First-principles data

compound; symmetry; theory; remark; ΔH_f [eV atom⁻¹]
orthorhombic La3Cu; Pnma; BEEF-vdW; doubtful: it includes the strain energy of another functional's geometry; -0.08
tetragonal Y2TiIrSi2; P-4m2; r2SCAN; -; -0.96
tetragonal HfTiMoPd; P4mm; GAM; -; -0.31
monoclinic PdCo6; C2/m; PET-OMat-S (machine-learned potential); -; 0.05
La6Cu2ZnAg3; I4mm; r2SCAN; -; -0.22
monoclinic CdZn3SSe3; Cm; LDA; doubtful: it includes the strain energy of another functional's geometry; -0.60
trigonal V3Te4Se2; P3m1; TM; doubtful: it includes the strain energy of another functional's geometry; -0.45
Ca2MgSe3; Immm; HSE06; -; -1.91
tetragonal YRu4Si6; I-42m; rSCAN; doubtful: it includes the strain energy of another functional's geometry; -0.56
orthorhombic ZrTaVMoS8; Pmm2; HSE06+D3(BJ); -; -1.23
monoclinic MoCo2NiSi5; Cm; PBEsol; -; -0.47
tetragonal LaCoSn6; P4/mmm; PET-OMat-S (machine-learned potential); -; -0.15